We ran PBEsol on Fr2AsOCl3F2 in Cm, #8 and found that its formation enthalpy is -1.68 eV/atom. When MgCu2Ga in P4/mmm, #123 (+3.6% shear deformation between [100] and [001]) is calculated with r²SCAN (remark: without LO-TO splitting), the highest optical phonon frequency at Γ is 313 cm⁻¹. When InGaSSe2 in Cc, #9 is calculated with r²SCAN, the frequency of the lowest Γ-point optical mode (negative values denote imaginary frequencies) is 50.46 cm⁻¹, the mean electronic dielectric constant ε∞ is 6.307 and the orientationally averaged refractive index in the long-wavelength limit is 2.511. We ran r²SCAN on SnGe3Si6 in R3m, #160 and found that its unit-cell parameter a is 3.974 angstrom, its c is 48.77 angstrom, its theoretical density is 3.773 g/cc, its mean distance to the closest neighbouring atom is 2.398 angstrom, its shortest Si nearest-neighbour distance is 2.344 angstrom and its distance from Si to its farthest first-shell neighbor is 2.507 angstrom. When CoPt2Ni in P2/m, #10 is calculated with SevenNet-l3i5 (machine-learned potential), the compression modulus is 246 GPa. We ran MGGAC on Na2ThSnS4 in P2/m and found that its hole conductivity effective mass (directional harmonic mean) is 0.767 m0. We ran WC on Na2SrPbCl6 in R3 and found that its calculated minimum direct band gap is 4.323 eV. We ran r²SCAN on TlNO3 in R3m, #160 (remark: doubtful: it relaxed to a cell whose proportions differ from the given one's by over 8%) and found that its hole conductivity effective mass (directional harmonic mean) is 3.641 m0, its modulus of rigidity (Hill average) is 6.46 GPa, its isotropic Young's modulus in the Voigt–Reuss–Hill (VRH) scheme is 17.51 GPa, its c11 is 46.83 GPa and its c12 is 24.90 GPa. When B6C in R-3m, #166 is calculated with rSCAN (remark: doubtful: it includes the strain energy of another functional's geometry), the formation enthalpy is -0.06 eV/atom. We ran rVV10 on Sn2Ge3SeTe4 in R3m, #160 and found that its hole conductivity effective mass (directional harmonic mean) is 0.355 m0. When Fr6O2IBr in P-6m2, #187 is calculated with PBEsol, the mean electronic dielectric constant ε∞ is 3.934 and the orientationally averaged refractive index in the long-wavelength limit is 1.984. When MoTiSiGe3 in C2 (-2.25% biaxial strain in the (010) plane, other dimensions held) is calculated with r²SCAN (remark: without LO-TO splitting), the highest optical phonon frequency at Γ is 402 cm⁻¹. When CaFe2Si2 in I4/mmm, #139 (ε_[100] = +2%, uniaxial) is calculated with r²SCAN (remark: without LO-TO splitting), the highest optical phonon frequency at Γ is 366 cm⁻¹. When BaCu2As2 in P4/nmm, #129 (+2.4% shear deformation between [001] and [100]) is calculated with PBEsol, the D(E) averaged from about 0.2 eV below to about 0.2 eV above EF is 0.381 states/eV per atom, the ΔE vs. the undeformed cell is 2.195 meV atom⁻¹ and the shear stress component is 1.510 GPa. When Tl6WO12 in R-3, #148 is calculated with r2SCAN+rVV10, the formation enthalpy is -1.17 eV/atom. We ran SevenNet-0 (machine-learned potential) on YCo4Ga in F-43m, #216 and found that its modulus of rigidity (Hill average) is 23.54 GPa, its isotropic Young's modulus in the Voigt–Reuss–Hill (VRH) scheme is 66.88 GPa, its c11 is 161.1 GPa, its c12 is 129.8 GPa, its c44 is 30.99 GPa and its VRH Poisson's ratio is 0.420.